Calculated properties

PBE gives trigonal HfN2Ta (P-3m1) an a-axis lattice constant of 3.013 Å, a lattice constant c of 5.861 Å, a ρ of 13.96 g/cm^3 and a mean nearest-neighbor separation of 2.258 Å.